DFT results

We ran r²SCAN on α-AgGaO2 [R-3m] and found that its ε∞ is 5.57, its lattice contribution to the permittivity ε_latt is 5.07, its RI is 2.36, its birefringence δ is 0.098, its below-gap reflectance is 0.164 and its electronic polarizability is 6.90 Å³ per formula unit.
When FFeO4Se [C2/c] is calculated with r²SCAN+U and HSE06, the ε∞ is 3.34, the lattice contribution to the permittivity ε_latt is 6.50, the RI is 1.83, the birefringence δ is 0.111, the below-gap reflectance is 0.086 and the electronic polarizability is 9.42 Å³ per formula unit.
When Cu2NbNdO8Sr2 [I4/mcm] is calculated with r²SCAN and HSE06 (remark: has imaginary modes), the ε∞ is 4.78, the RI is 2.19, the birefringence δ is 0.150, the below-gap reflectance is 0.139, the electronic polarizability is 23.5 Å³ per formula unit and the highest polar LO phonon frequency is 760 1/cm.
When AuF6Ti [P-1] is calculated with r²SCAN+U+rVV10 and HSE06, the ε∞ is 2.86, the lattice contribution to the permittivity ε_latt is 6.52, the RI is 1.69, the birefringence δ is 0.162, the below-gap reflectance is 0.066 and the electronic polarizability is 9.90 Å³ per formula unit.
We ran r²SCAN and r²SCAN+rVV10 on AsInTeZn [R3m] and found that its ε∞ is 10.2, its lattice contribution to the permittivity ε_latt is 2.74, its RI is 3.19, its birefringence δ is 0.039, its below-gap reflectance is 0.273 and its electronic polarizability is 20.3 Å³ per formula unit.
We ran HSE06 on CsMo2O8Pr [Pccm] and found that its ε∞ is 3.25, its RI is 1.80, its birefringence δ is 0.054, its below-gap reflectance is 0.082 and its electronic polarizability is 21.1 Å³ per formula unit.
When SrGeRuO6 [P-31c] is calculated with HSE06, the ε∞ is 4.84, the RI is 2.20, the birefringence δ is 0.505, the below-gap reflectance is 0.141 and the electronic polarizability is 16.0 Å³ per formula unit.
We ran HSE06 on AuCsO [I4/mmm] and found that its ε∞ is 3.68, its RI is 1.92, its birefringence δ is 0.193, its below-gap reflectance is 0.099 and its electronic polarizability is 8.79 Å³ per formula unit.
We ran HSE06 on kyawthuite (BiO4Sb) [C2/c] and found that its ε∞ is 4.71, its RI is 2.17, its birefringence δ is 0.106, its below-gap reflectance is 0.136 and its electronic polarizability is 10.4 Å³ per formula unit.
When O5S2Ti2Y2 [I4/mmm] is calculated with HSE06, the ε∞ is 5.58, the RI is 2.36, the birefringence δ is 0.027, the below-gap reflectance is 0.164 and the electronic polarizability is 23.5 Å³ per formula unit.
When Au3O6Sc [P-1] is calculated with r²SCAN, the ε∞ is 6.50, the lattice contribution to the permittivity ε_latt is 4.96, the RI is 2.55, the birefringence δ is 0.759, the below-gap reflectance is 0.191 and the electronic polarizability is 20.8 Å³ per formula unit.
We ran r²SCAN and r²SCAN+rVV10 on AlSiTe [R-3m] and found that its ε∞ is 8.20, its lattice contribution to the permittivity ε_latt is 1.16, its RI is 2.86, its birefringence δ is 0.390, its below-gap reflectance is 0.233 and its electronic polarizability is 13.7 Å³ per formula unit.